Calculated properties

| Compound | Space group | Theory | Result |
|---|---|---|---|
| ordered CsHg<sub>0.5</sub>Cd<sub>0.5</sub>F<sub>3</sub> | Fm-3m | r²SCAN | volume 18.6 A^3/atom |
| NiPtRhW | I-4m2 | r²SCAN | unscreened free-carrier plasma energy ħω_p 4.96 eV; smallest eigenvalue of the unscreened plasma frequency tensor 4.82 eV; solar absorptance of an opaque sample 39 %; light transmittance τ<sub>v</sub> of a 10 nm layer 11 %; energy width ΔE of the hyperbolic window 0.00 eV; average interband ε₂ between 800 and 2500 nm 34 |